Simulation summary

compound & symmetry & functional & result \\
\hline
GeTe$_4$Y & Cmc2$_1$ & r²SCAN+rVV10 & Y 4d PDOS per atom integrated over occupied states 2.1; Ge 4s PDOS per atom integrated over occupied states 1.6; germanium 4s band centre (filled states only, Fermi level at zero) -7.76 eV; Ge 4p PDOS per atom integrated over occupied states 2.4; Te 5s PDOS per atom integrated over occupied states 1.8; tellurium 5s band centre (filled states only, Fermi level at zero) -10.70 eV \\
C22H15NOS & P-1 & r²SCAN+rVV10 & C 2p PDOS per atom integrated over occupied states 2.8; centroid of the occupied C 2p PDOS (E$_{VBM}$ = 0) -5.16 eV; H 1s PDOS per atom integrated over occupied states 0.7; centroid of the occupied H 1s PDOS (E$_{VBM}$ = 0) -6.05 eV; O 2p PDOS per atom integrated over occupied states 4.1; centroid of the occupied O 2p PDOS (E$_{VBM}$ = 0) -5.12 eV \\
CaLaAl3O7 & Cmm2 & r²SCAN & O 2p PDOS per atom integrated over occupied states 5.2; centroid of the occupied O 2p PDOS (E$_{VBM}$ = 0) -1.77 eV \\
BaGaNiSr & R3m & r²SCAN+rVV10 & Ba 5p PDOS per atom integrated over occupied states 6.0; barium 5p band centre (filled states only, Fermi level at zero) -14.05 eV; Ni 3d PDOS per atom integrated over occupied states 9.0; nickel 3d band centre (filled states only, Fermi level at zero) -1.59 eV; Ga 4s PDOS per atom integrated over occupied states 1.6; gallium 4s band centre (filled states only, Fermi level at zero) -6.22 eV \\
AlPt$_5$Si & P4/mmm & r²SCAN & Pt 5d PDOS per atom integrated over occupied states 9.0; platinum 5d band centre (filled states only, Fermi level at zero) -3.44 eV; Al 3p PDOS per atom integrated over occupied states 2.1; aluminum 3p band centre (filled states only, Fermi level at zero) -4.73 eV; Si 3p PDOS per atom integrated over occupied states 2.9; silicon 3p band centre (filled states only, Fermi level at zero) -4.84 eV \\
TiNiAuAl & F-43m & r²SCAN & Al 3p PDOS per atom integrated over occupied states 2.7; aluminum 3p band centre (filled states only, Fermi level at zero) -3.84 eV \\
Po$_3$Rb$_2$U & C2/m & r²SCAN+rVV10 & Rb 4p PDOS per atom integrated over occupied states 6.0; centroid of the occupied Rb 4p PDOS (E$_{VBM}$ = 0) -11.33 eV; U 6d PDOS per atom integrated over occupied states 2.3; centroid of the occupied U 6d PDOS (E$_{VBM}$ = 0) -2.55 eV; U 5f PDOS per atom integrated over occupied states 2.9; centroid of the occupied U 5f PDOS (E$_{VBM}$ = 0) -0.59 eV \\
Co$_4$CuFeSe$_8$ & F$\bar{4}$3m & r²SCAN & Cu 3d PDOS per atom integrated over occupied states 9.7; centroid of the occupied Cu 3d PDOS (E$_{VBM}$ = 0) -2.39 eV; Co 3d PDOS per atom integrated over occupied states 7.7; centroid of the occupied Co 3d PDOS (E$_{VBM}$ = 0) -1.66 eV; Fe 3d PDOS per atom integrated over occupied states 6.4; centroid of the occupied Fe 3d PDOS (E$_{VBM}$ = 0) -3.59 eV \\
HfSe$_4$Ta & C2/m & r²SCAN+rVV10 & Hf 5d PDOS per atom integrated over occupied states 2.8; Ta 5d PDOS per atom integrated over occupied states 3.7; Se 4p PDOS per atom integrated over occupied states 4.4; selenium 4p band centre (filled states only, Fermi level at zero) -3.60 eV \\
FePd3 & I4/mmm & r²SCAN & Fe 3d PDOS per atom integrated over occupied states 6.4; iron 3d band centre (filled states only, Fermi level at zero) -3.84 eV; Pd 4d PDOS per atom integrated over occupied states 9.3; palladium 4d band centre (filled states only, Fermi level at zero) -2.89 eV \\
Sr2CuF6 & Pba2 & r²SCAN+U & Cu 3d PDOS per atom integrated over occupied states 9.1; centroid of the occupied Cu 3d PDOS (E$_{VBM}$ = 0) -2.43 eV; F 2p PDOS per atom integrated over occupied states 5.8; centroid of the occupied F 2p PDOS (E$_{VBM}$ = 0) -1.90 eV \\
MoFe2Ni & P4/mmm & r²SCAN & Mo 4d PDOS per atom integrated over occupied states 5.4; molybdenum 4d band centre (filled states only, Fermi level at zero) -3.59 eV; Fe 3d PDOS per atom integrated over occupied states 6.8; iron 3d band centre (filled states only, Fermi level at zero) -2.66 eV; Ni 3d PDOS per atom integrated over occupied states 8.8; nickel 3d band centre (filled states only, Fermi level at zero) -2.66 eV \\
GaN$_3$Sr$_3$ & P6$_3$/m & r²SCAN & Ga 4s PDOS per atom integrated over occupied states 1.0; centroid of the occupied Ga 4s PDOS (E$_{VBM}$ = 0) -7.15 eV; Ga 4p PDOS per atom integrated over occupied states 1.6; centroid of the occupied Ga 4p PDOS (E$_{VBM}$ = 0) -4.07 eV; N 2p PDOS per atom integrated over occupied states 4.6; centroid of the occupied N 2p PDOS (E$_{VBM}$ = 0) -1.12 eV \\
ScSe$_4$Te & C2/m & r²SCAN+rVV10 & Sc 3d PDOS per atom integrated over occupied states 1.6; Te 5s PDOS per atom integrated over occupied states 1.9; tellurium 5s band centre (filled states only, Fermi level at zero) -11.92 eV; Te 5p PDOS per atom integrated over occupied states 3.2; Se 4p PDOS per atom integrated over occupied states 4.5; selenium 4p band centre (filled states only, Fermi level at zero) -2.14 eV \\
Co$_2$InMn & P4/mmm & r²SCAN & Co 3d PDOS per atom integrated over occupied states 7.9; cobalt 3d band centre (filled states only, Fermi level at zero) -1.56 eV; Mn 3d PDOS per atom integrated over occupied states 5.7; manganese 3d band centre (filled states only, Fermi level at zero) -1.90 eV; In 5s PDOS per atom integrated over occupied states 1.1; indium 5s band centre (filled states only, Fermi level at zero) -6.54 eV \\
Y2GaAlC & P4/mmm & r²SCAN & Y 4d PDOS per atom integrated over occupied states 2.0; yttrium 4d band centre (filled states only, Fermi level at zero) -2.59 eV; Ga 4s PDOS per atom integrated over occupied states 1.2; gallium 4s band centre (filled states only, Fermi level at zero) -6.22 eV; Ga 4p PDOS per atom integrated over occupied states 2.4; gallium 4p band centre (filled states only, Fermi level at zero) -1.67 eV \\
Ba$_3$O$_{14}$PbV$_4$ & P$\bar{1}$ & r²SCAN & V 3d PDOS per atom integrated over occupied states 3.0; centroid of the occupied V 3d PDOS (E$_{VBM}$ = 0) -2.99 eV; O 2p PDOS per atom integrated over occupied states 4.9; centroid of the occupied O 2p PDOS (E$_{VBM}$ = 0) -2.00 eV \\
GePtRh$_2$ & Cmcm & r²SCAN & Rh 4d PDOS per atom integrated over occupied states 8.3; rhodium 4d band centre (filled states only, Fermi level at zero) -2.66 eV; Pt 5d PDOS per atom integrated over occupied states 8.9; platinum 5d band centre (filled states only, Fermi level at zero) -3.45 eV; Ge 4s PDOS per atom integrated over occupied states 1.3; germanium 4s band centre (filled states only, Fermi level at zero) -9.93 eV \\
As$_3$Cd$_4$Rb & R$\bar{3}$m & r²SCAN+rVV10 & Rb 4p PDOS per atom integrated over occupied states 6.0; rubidium 4p band centre (filled states only, Fermi level at zero) -11.79 eV; Cd 4d PDOS per atom integrated over occupied states 10; cadmium 4d band centre (filled states only, Fermi level at zero) -8.99 eV; As 4s PDOS per atom integrated over occupied states 1.8; arsenic 4s band centre (filled states only, Fermi level at zero) -10.71 eV \\
La$_5$Sb$_2$Te$_2$ & Cmce & r²SCAN+rVV10 & La 5d PDOS per atom integrated over occupied states 2.3; lanthanum 5d band centre (filled states only, Fermi level at zero) -2.18 eV; La 4f PDOS per atom integrated over occupied states 0.1; lanthanum 4f band centre (filled states only, Fermi level at zero) -1.92 eV; Sb 5s PDOS per atom integrated over occupied states 1.5; antimony 5s band centre (filled states only, Fermi level at zero) -9.45 eV \\
Ba$_3$Sn$_4$Zn$_4$ & Immm & r²SCAN & Sn 5p PDOS per atom integrated over occupied states 4.0; tin 5p band centre (filled states only, Fermi level at zero) -2.20 eV \\
Ba2CuS3 & Immm & r²SCAN+rVV10 & Ba 5p PDOS per atom integrated over occupied states 6.0; barium 5p band centre (filled states only, Fermi level at zero) -12.57 eV; Cu 3d PDOS per atom integrated over occupied states 9.6; copper 3d band centre (filled states only, Fermi level at zero) -2.94 eV; S 3p PDOS per atom integrated over occupied states 5.2; sulfur 3p band centre (filled states only, Fermi level at zero) -2.45 eV \\
FeNNi$_2$Zn & P4/mmm & r²SCAN & Fe 3d PDOS per atom integrated over occupied states 6.7; iron 3d band centre (filled states only, Fermi level at zero) -2.78 eV; Ni 3d PDOS per atom integrated over occupied states 8.8; nickel 3d band centre (filled states only, Fermi level at zero) -1.91 eV; Zn 3d PDOS per atom integrated over occupied states 10; zinc 3d band centre (filled states only, Fermi level at zero) -7.37 eV \\
Y4PtPSe2 & P2/m, monoclinic & r²SCAN & Y 4d PDOS per atom integrated over occupied states 2.0; yttrium 4d band centre (filled states only, Fermi level at zero) -3.15 eV; Pt 5d PDOS per atom integrated over occupied states 9.0; platinum 5d band centre (filled states only, Fermi level at zero) -3.69 eV; P 3p PDOS per atom integrated over occupied states 4.0; phosphorus 3p band centre (filled states only, Fermi level at zero) -3.07 eV \\
CdSe$_4$Zn$_3$ & P$\bar{4}$m2 & r²SCAN+rVV10 & Cd 4d PDOS per atom integrated over occupied states 10; centroid of the occupied Cd 4d PDOS (E$_{VBM}$ = 0) -8.03 eV; Zn 3d PDOS per atom integrated over occupied states 10; centroid of the occupied Zn 3d PDOS (E$_{VBM}$ = 0) -6.42 eV; Se 4p PDOS per atom integrated over occupied states 5.2; centroid of the occupied Se 4p PDOS (E$_{VBM}$ = 0) -2.44 eV \\
Ca$_2$N$_5$W$_2$ & C2/m & r²SCAN & W 5d PDOS per atom integrated over occupied states 3.7; tungsten 5d band centre (filled states only, Fermi level at zero) -5.56 eV; N 2p PDOS per atom integrated over occupied states 4.3; nitrogen 2p band centre (filled states only, Fermi level at zero) -4.73 eV \\
Ca$_3$CuGe$_3$ & C2/m & r²SCAN & Cu 3d PDOS per atom integrated over occupied states 9.8; copper 3d band centre (filled states only, Fermi level at zero) -3.02 eV; Ge 4s PDOS per atom integrated over occupied states 1.6; germanium 4s band centre (filled states only, Fermi level at zero) -8.37 eV; Ge 4p PDOS per atom integrated over occupied states 3.7; germanium 4p band centre (filled states only, Fermi level at zero) -2.25 eV \\
rhombohedral BiF$_{6}$Na & R$\bar{3}$ & r²SCAN & Bi 6s PDOS per atom integrated over occupied states 0.9; centroid of the occupied Bi 6s PDOS (E$_{VBM}$ = 0) -7.24 eV; Bi 6p PDOS per atom integrated over occupied states 0.8; centroid of the occupied Bi 6p PDOS (E$_{VBM}$ = 0) -2.81 eV; F 2p PDOS per atom integrated over occupied states 5.6; centroid of the occupied F 2p PDOS (E$_{VBM}$ = 0) -0.86 eV \\
InGaBi & P21/m & r²SCAN+rVV10 & Bi 6s PDOS per atom integrated over occupied states 1.7; bismuth 6s band centre (filled states only, Fermi level at zero) -10.75 eV; Bi 6p PDOS per atom integrated over occupied states 3.0; bismuth 6p band centre (filled states only, Fermi level at zero) -3.01 eV \\
Bi$_3$Ca$_5$O & I4/mcm & r²SCAN+rVV10 & Bi 6s PDOS per atom integrated over occupied states 1.8; bismuth 6s band centre (filled states only, Fermi level at zero) -10.39 eV; Bi 6p PDOS per atom integrated over occupied states 4.7; bismuth 6p band centre (filled states only, Fermi level at zero) -1.82 eV; O 2p PDOS per atom integrated over occupied states 5.4; oxygen 2p band centre (filled states only, Fermi level at zero) -4.01 eV \\
potassium hexanitroruthenate(II) (K$_4$Ru(NO$_2$)$_6$) & R$\bar{3}$ & r²SCAN & O 2p PDOS per atom integrated over occupied states 4.5; centroid of the occupied O 2p PDOS (E$_{VBM}$ = 0) -3.57 eV \\
GePt$_2$Zr$_2$ & P4/mbm & r²SCAN & Ge 4p PDOS per atom integrated over occupied states 2.9; germanium 4p band centre (filled states only, Fermi level at zero) -3.37 eV \\